Simulation summary

| Compound | Space group | Case | Theory | Remark | Result |
|---|---|---|---|---|---|
| FeF3(01-12) at its fivefold site | - | reaction Fe* + F* + Al(CH3)3(g) → Fe(CH3)* + AlF(CH3)2(g) at a top Fe atom (originally bonded to 5 F), 1.33 nm² cell | rev-vdW-DF2//r²SCAN+rVV10 | not checked against measurements; its electronic state is in doubt | energy change on ligand uptake -1.06 eV |
| amorphous oxide of In and Zn in the atomic ratio 1:2 | - | O atom (bonded to 2 In and 2 Zn; 2.15 Å from the defect) at an O vacancy (charge +2; the missing O was bonded to 1 In and 3 Zn; nearest metals Zn at 2.0 Å, Zn at 2.1 Å, Zn at 2.5 Å, In at 2.8 Å and In at 2.9 Å) | LAK on r²SCAN geometries | such values missed their lab check; a learned potential made the glass; includes a lasting rearrangement of the glass | C_Q (e²qQ/h) of ¹⁷O 2.84 MHz |
| wurtzite GaN | - | Be–Sc defect pair (Be_i–Sc_Ga), charge +2, atom: Sc with 4 N at 2.05 to 2.16 Å, part of the defect | r²SCAN ΔSCF | such values missed their lab check, which had only other elements | ΔE_B(Sc 2p) relative to Sc_Ga (q = 0) 1.11 eV; initial-state component of the Sc 2p XPS chemical shift, referenced to scandium substituting for gallium in the 0 charge state 1.16 eV; final-state relaxation contribution to the Sc 2p BE shift (reference: Sc on the Ga sublattice at charge 0) -0.05 eV |
| YMg2Cu9 | #194 | r2SCAN structure | LAK + Boltzmann transport with a constant mean free path | the same calculation in r2SCAN missed its lab check; so anisotropic that a polycrystal's value can lie far from the mean | ordinary low-field Hall coefficient R_H for B ∥ a at 295 K (negative for electrons) 2.12 ×10⁻¹⁰ m³/C; ordinary Hall coefficient R_0 in the low-field limit (T = 295 K, H ∥ c, negative for electrons) -4.16 ×10⁻¹⁰ m³/C; directional mean of the ordinary Hall coefficient for ω_cτ ≪ 1 at 295 K (R_H < 0 for electrons) 0.030 ×10⁻¹⁰ m³/C |
| bare Pt(111) | - | surface Pt atom (bonded to 9 Pt, and to Ga of the adsorbate; level with the adsorbate-free surface's top heavy atom; one of 3 alike) beside the adsorbed product of the step GaMe3 → GaMe2* + Me*, coverage 0.94 per nm² | PBEsol ΔSCF on r²SCAN+rVV10 geometries | its lab check passed, but had no case like this; the program warned about the relaxation's electronic state; the product may have lower forms | Pt 4f7/2 core-level binding energy (CLBE, Fermi-level reference, aligned to one measured peak) 70.86 eV; binding energy offset of the platinum 4f7/2 photoemission peak from the substrate's own peak -0.20 eV |
| O on N's site near the interface of Al2O3 on GaN(0001) | - | 0.9 Å into the GaN from interface 1, the Ga face, (0001), of GaN against Al2O3 | HISS | one site in one model; shallow levels aren't counted | equilibrium trap charge state with the Fermi level at E_v of GaN 1 e; q(E_F = E_CBM), GaN -1 e |
| O_i near the a-HfO2/a-InGa3Zn2O8 interface | - | 1.1 Å into the amorphous InGa3Zn2O8 from interface 1, bonded to 1 Hf + 1 O at charge +2, bonded to 1 Ga + 1 Hf + 1 In at charge -2 | HSE | one site in one model | net spin moment of the cell at charge 0 0.00 Bohr magnetons; shortest bond length of the O atom, to O, charge state 0 1.430 Å; Q(O) from IAO analysis, charge state 0 -0.42 e |
| wurtzite-structured Zn0.67Mg0.33O(0001) thin film with nitrogen-terminated WN(0001) top and bottom electrodes shorted together | - | 8 cation planes thick, ordered alloy with zigzag chains of the rarer cation, NiAs-type WN strained to fit the film, abrupt single-domain model | r²SCAN+rVV10 | this method missed its lab check; an electrode reconstructed; carriers spilled into the film in r2SCAN+rVV10, so barriers and fields reflect a pinned band edge, not the interface; includes any change in the interface's bonding | ΔΦ_B for electrons (P away from electrode − P toward electrode) 0.52 eV; λ_eff 0.029 Å |